Relaxed structures from a DFT study of the aqueous cleavage of the Ge-Si bond of GeH2(SiH3)-SiH3 (a cluster model of SiGe) by OH⁻; 2 further explicit waters

They can include metastable forms and fragments. Learned potentials proposed many of the starting structures.

The reactants' complex (1 Ge, 13 H, 3 O and 2 Si atoms, charge -1, singlet), relaxed in B3LYP-D4 in a continuum of water:
19
pbc="F F F"
Si -1.996 0.148 2.363
Ge -0.95 -1.132 0.636
Si -1.3 -0.138 -1.509
O 2.564 -1.375 -1.41
O 2.374 1.195 -1.573
O 1.705 1.734 0.863
H -3.461 0.22 2.126
H -1.765 -0.466 3.698
H -1.452 1.53 2.378
H -1.53 -2.564 0.637
H 0.561 -1.251 0.936
H -0.564 -0.867 -2.573
H -0.859 1.28 -1.504
H -2.751 -0.175 -1.83
H 1.419 0.888 1.237
H 1.647 1.437 -2.164
H 2.465 -0.355 -1.488
H 1.943 -1.627 -0.711
H 1.95 1.519 -0.112

The products' complex (1 Ge, 13 H, 3 O and 2 Si atoms, charge -1, singlet), relaxed in B3LYP-D4 in a continuum of water:
19
pbc="F F F"
Si 1.808 0.001 1.972
Ge -0.544 0.462 1.778
Si 0.617 0.902 -2.329
O 0.165 -2.659 -0.098
O -1.319 -0.689 0.676
O -3.26 0.175 -0.796
H 2.469 -0.035 0.64
H 2.04 -1.313 2.633
H 2.489 1.043 2.791
H -1.193 0.385 3.193
H -0.758 1.919 1.272
H 1.161 -0.454 -2.078
H -0.82 0.804 -2.687
H 1.358 1.526 -3.454
H -0.411 -1.868 0.199
H -2.845 0.509 -1.604
H 0.773 1.736 -1.114
H 0.75 -2.295 -0.778
H -2.481 -0.148 -0.218

An intermediate (1 Ge, 13 H, 3 O and 2 Si atoms, charge -1, singlet), relaxed in B3LYP-D4 in a continuum of water:
19
pbc="F F F"
Si -1.565 -0.037 1.74
Ge -1.127 1.775 0.238
Si 2.294 -0.269 0.96
O 0.483 -2.326 -1.218
O -1.013 -0.523 -2.794
O 0.069 1.239 -1.05
H -1.718 -1.3 0.977
H -2.837 0.239 2.464
H -0.478 -0.183 2.738
H -2.354 2.189 -0.596
H -0.523 3.013 0.935
H 3.787 -0.309 0.648
H 2.334 0.856 1.988
H 2.263 -1.432 1.945
H 0.924 -1.651 -0.654
H -0.626 -0.372 -3.669
H -0.06 -1.787 -1.834
H -0.631 0.188 -2.215
H 0.778 0.691 -0.603
